DFT results

Compound  Case  Theory  Remark  Valence-band maximum (VBM) position vs. that of the WZ film, with energies lined up at the anions [eV]  Conduction-band minimum (CBM) position vs. that of the WZ film, with energies lined up at the anions [eV]
planar-constrained hexagonal h-AlN with 8.33% of the cations replaced by Gd  clamped to the wurtzite phase's (0001) plane at -3% biaxial strain, one quasi-random Al44Gd4N48 cell  HSE06 on r²SCAN+rVV10 geometries  not checked against measurements; 4f levels left out  0.68  -0.95